{"compound": "RbMgInO3 (rubidium magnesium indium oxide)", "space_group": "Cmcm", "method": "DFT-r2SCAN", "electron effective mass [m0]": 0.33}
{"compound": "LiGaHfBr6 (lithium gallium hafnium bromide)", "space_group": "P-31c", "method": "r²SCAN+rVV10", "electron effective mass [m0]": 0.96}
{"compound": "Rb2MnBr4 (rubidium manganese bromide)", "space_group": "I4/mmm", "method": "r²SCAN+U+rVV10", "electron effective mass [m0]": 0.50}
{"compound": "EuZnB5O10", "space_group": "P2_1/c", "method": "DFT-r2SCAN", "electron effective mass [m0]": 27.00}
{"compound": "Na2Pb3HfS6 (sodium lead hafnium sulfide)", "space_group": "C2/m", "method": "DFT-r2SCAN", "electron effective mass [m0]": 0.74}
{"compound": "K4Tb3YS8 (potassium terbium yttrium sulfide)", "space_group": "R-3m", "method": "r²SCAN+rVV10", "electron effective mass [m0]": 0.56}
{"compound": "Na2Zn2O3 (sodium zinc oxide)", "space_group": "P4_32_12", "method": "DFT-r2SCAN", "electron effective mass [m0]": 0.31}
{"compound": "RbAgGa2Cl8 (rubidium silver gallium chloride)", "space_group": "P-3", "method": "r²SCAN+rVV10", "electron effective mass [m0]": 0.48}